ordered SrBr0.25Cl1.75 in No. 6 by WC (remark: doubtful: it includes the strain energy of another functional's geometry) → energy of mixing from SrBr2 and SrCl2 in the Pnma structure 4.196 meV/atom